DFT results

- SrMg2Bi2 intermetallic [P-3m1]: r2SCAN+rVV10 shear modulus G 26 GPa, E-modulus 64 GPa
- LaMo2Si2C [P4/mmm]: r²SCAN shear modulus G 108 GPa, E-modulus 269 GPa
- MgBeSi2N4 [Pc]: GGA-PBE shear modulus G 123 GPa, E-modulus 301 GPa
- Li2MoO4 (lithium molybdenum oxide) [Pmn21], no spin: r²SCAN shear modulus G 16 GPa, E-modulus 41 GPa